DFT results

K2H2S (space group C2/c)
functional: HSE06
mean distance from the S site to its 10 nearest neighbours: 3.240 Å